* Al₂CoO₈Se (space group Cmmm): PBEsol+DMFT max. long-lived d moment (PM state) 0.936 μ_B, largest instantaneous d-shell magnetic moment 1.502 μ_B
* AsNaRh (space group P2₁3): PBEsol+DMFT calculated band-gap energy 0.00 eV
* As₂Fe₃HfTi (space group R3m): DD-PBE0 absorption edge at α = 10 μm⁻¹ 1.281 eV, reflectance at 589 nm 54.98 %, refractive index at 589 nm 4.851, extinction coefficient at 589 nm 2.977, refractive index at 193 nm 2.090, extinction coefficient at 193 nm 2.277
* ordered SnS₀.₂Te₀.₈ (space group Imm2), at 4 GPa: DFT-PBEsol calculated band-gap energy 0.00 eV
* SnGeSSe3 (space group P3m1), +1.6% biaxial strain in the (0001) plane: rev-vdW-DF2 (remark: doubtful: it relaxed to a cell whose proportions differ from the given one's by over 8%) average volume per atom 23.6 Å^3/atom
* MoO₆Pb₃ (space group C2/m), -3% biaxial strain in the (001) plane: DFT (r2SCAN) CBM effective mass 0.72 m₀
* AgAl₅Co (space group R3m): DFT (r2SCAN) (remark: doubtful: two programs disagree under PBEsol) average DOS within approximately ±0.2 eV of the Fermi level 0.378 states/eV per atom, maximum spin magnetic moment on a single atom 1.060 μ_B
* ordered Mg₀.₂₅Hg₀.₇₅S (space group R3m), +4.5% biaxial strain in the (11-20) plane: SevenNet-0 (machine-learned potential) average volume per atom 27.3 Å^3/atom